- NbCoGa2 (P4/mmm), on the lattice of VCoGa2: PET-OMat-S (machine-learned potential) wavenumber of the lowest-lying optical phonon at the Brillouin zone centre (negative if imaginary) 146.9 cm⁻¹
- LiCa2AgBr6 (R3, no. 146), +4.5% uniaxial strain along [1-100], other dimensions held: PET-OMat-S (machine-learned potential) wavenumber of the lowest-lying optical phonon at the Brillouin zone centre (negative if imaginary) 24.33 cm⁻¹
- CdGa4Sb4Se (R3m, no. 160): r2SCAN wavenumber of the lowest-lying optical phonon at the Brillouin zone centre (negative if imaginary) 30.43 cm⁻¹
- AuIn3P2Te2 (P-4m2, no. 115): PBEsol wavenumber of the lowest-lying optical phonon at the Brillouin zone centre (negative if imaginary) 16.63 cm⁻¹
- MgAlGaSnAs4 (I-4, no. 82), at 4 GPa: MACE-MPA-0 (machine-learned potential) wavenumber of the lowest-lying optical phonon at the Brillouin zone centre (negative if imaginary) 64.99 cm⁻¹
- Hf2TaSe3Te3 (P3m1, no. 156): rVV10 wavenumber of the lowest-lying optical phonon at the Brillouin zone centre (negative if imaginary) 18.01 cm⁻¹
- IrNi2MgB (P4/mmm, no. 123): PBEsol wavenumber of the lowest-lying optical phonon at the Brillouin zone centre (negative if imaginary) 90.19 cm⁻¹
- Sr2SnPbSi (Pm): r2SCAN wavenumber of the lowest-lying optical phonon at the Brillouin zone centre (negative if imaginary) 52.64 cm⁻¹